Simulation summary

compound  symmetry  theory  remark  E_f [eV atom⁻¹]  observed
Cu7Al  Fm-3m  SCAN  doubtful: it includes the strain energy of another functional's geometry  -0.1  -
C11b Cr2Al  I4/mmm, no. 139  HSE06  -  0.5  formation enthalpy -32.7 kJ/mol (C11)